{"compound": "diffusion of the pair of substitutional Al and a vacancy on Si sites along the (103)[010] symmetric tilt grain boundary in C11b WSi2", "method": "PBEsol", "remark": "not checked against measurements", "segregation energy from the same defect in bulk WSi2 (negative if bound) [eV]": -1.36}